Computed values

platinum monoboride (space group I4/mmm, tetragonal), (100) slab, film thickness 7.6 Å
functional: HSE06
remark: doubtful: it includes the strain energy of another functional's geometry
surface energy: 2.17 J/m²

Ag<sub>2</sub>Pd<sub>5</sub> (space group C2/c, monoclinic), (110) slab, film thickness 9.0 Å
functional: vdW-DF3-opt1
remark: doubtful: it includes the strain energy of another functional's geometry
surface energy: 1.82 J/m²

YbAu2 (space group I4/mmm), (110) surface, 12.9 Å film
functional: LDA
remark: doubtful: it includes the strain energy of another functional's geometry
surface energy: 0.88 J/m²

Sn<sub>5</sub>BaTe<sub>6</sub> (space group C2/m, monoclinic), (010) slab, film thickness 20.4 Å
functional: LDA
remark: doubtful: it includes the strain energy of another functional's geometry
surface energy: 0.48 J/m²

In<sub>2</sub>AgAu<sub>6</sub> (space group P4<sub>2</sub>/mnm, tetragonal), (100) slab, film thickness 17.8 Å
functional: r2SCAN
surface energy: 0.95 J/m²

AuLa<sub>2</sub>Ge (space group P4/mmm, tetragonal), (110) slab, film thickness 10.3 Å
functional: r2SCAN
surface energy: 0.72 J/m²

MgCa<sub>2</sub>Sr<sub>2</sub> (space group I4/mmm, tetragonal), (100) slab, film thickness 8.3 Å
functional: PET-OMAD-S (machine-learned potential)
surface energy: 0.46 J/m²

SnInAg (space group R3m, rhombohedral), (11-20) slab, film thickness 5.0 Å
functional: optB88-vdW
remark: doubtful: it includes the strain energy of another functional's geometry
surface energy: 0.49 J/m²

FeB-type zirconium monogermanide, (110) slab, film thickness 3.4 Å
functional: HISS+SOC
remark: doubtful: it includes the strain energy of another functional's geometry
surface energy: 1.68 J/m²

CuAuSrGe<sub>2</sub> (space group I-4m2, tetragonal), (100) slab, film thickness 4.3 Å
functional: PET-OMat-S (machine-learned potential)
surface energy: 0.73 J/m²

KCsSiH<sub>6</sub> (space group F-43m, cubic), (110) slab, film thickness 11.4 Å
functional: PBEsol
surface energy: 0.17 J/m²

CoZrHfSi<sub>2</sub> (space group C2/m, monoclinic), (010) slab, film thickness 3.8 Å
functional: BEEF-vdW
remark: doubtful: it includes the strain energy of another functional's geometry
surface energy: 2.47 J/m²

Mn3N2 (space group R-3c), (0001) surface, 9.1 Å film
functional: MS-B86bl
remark: doubtful: it includes the strain energy of another functional's geometry
surface energy: 0.89 J/m²

Al<sub>2</sub>Ni (space group Immm, orthorhombic), (100) slab, film thickness 4.7 Å
functional: r2SCAN
remark: doubtful: it includes the strain energy of another functional's geometry
surface energy: 1.72 J/m²

Ru2Co2NiAl5 (space group Amm2), (010) surface, 4.1 Å film
functional: MACE-MPA-0 (machine-learned potential)
surface energy: 2.15 J/m²

PdCoSi (space group P4/nmm, tetragonal), (100) slab, film thickness 3.5 Å
functional: HSE06
remark: doubtful: it includes the strain energy of another functional's geometry
surface energy: 1.36 J/m²